Computed values

formula & system & functional & lowest Wiberg bond order from Co to Cl & highest Wiberg bond order from Co to Cl & lowest Wiberg bond order from Co to water & highest Wiberg bond order from Co to water \\
\hline
[CoCl$_{3}$(H$_{2}$O)$_{3}$] species in an aqueous medium & octahedral, singlet & ωB97M-V/SMD//B3LYP-D4 with no outer waters & 0.46 & 0.57 & 0.25 & 0.33 \\